Compound	Symmetry	Method	Result
MgAl2Ge2	P-3m1	DFT (r2SCAN)	volume-normalized absorption cross section of a small nanosphere in water (400–700 nm) 3.1 μm²/μm³; volume-normalized absorption cross section of a small nanosphere in water (700–1350 nm) 0.31 μm²/μm³
Zn<sub>2</sub>Sc<sub>5</sub>Sb	I4/mcm	DFT (r2SCAN)	intensity reflection coefficient at 450 nm 40 %; intensity reflection coefficient at 550 nm 42 %; intensity reflection coefficient at 633 nm 51 %; intensity reflection coefficient at 650 nm 53 %
Al<sub>2</sub>Pt<sub>2</sub>La	I4/mmm	DFT (r2SCAN)	plasma frequency 5.69 eV; rms electron group velocity at E<sub>F</sub> 6.20 ×10⁵ m/s; ρ·λ 9.91 ×10⁻¹⁶ Ω m²; smallest intraband plasma frequency 3.97 eV; largest principal plasma frequency 6.38 eV; product of resistivity and electron mean free path along the most favourable axis 7.84 ×10⁻¹⁶ Ω m²
lanthanum gadolinium oxide	Pnma	DFT (r2SCAN)	elastic stiffness C11 251 GPa; elastic stiffness C12 101 GPa; elastic stiffness C13 103 GPa; elastic stiffness C22 170 GPa; elastic stiffness C23 102 GPa; elastic stiffness C33 228 GPa